DFT results

| compound | case | functional | remark | ¹¹⁵In nuclear quadrupole coupling constant (C_Q) [MHz] |
|---|---|---|---|---|
| amorphous InGaZnO4 (cooled at 3 K/ps) | In atom (bonded to 6 O; 3.62 Å from the defect) at interstitial H (charge -1; as H on metal; nearest metals Ga at 1.7 Å, Zn at 1.8 Å, Ga at 2.5 Å, In at 2.9 Å and In at 3.2 Å) | HSE06 on r2SCAN geometries | such values missed their lab check, which had only other elements; a learned potential made the glass; usually not the lowest form at this charge | -244 |